First-principles data

| formula | space group | case | method | volume [Å^3/atom] |
|---|---|---|---|---|
| SrIr2 | Fd-3m | uniaxially strained by -2.4% along [111] | DFT (PBE) | 19.2 |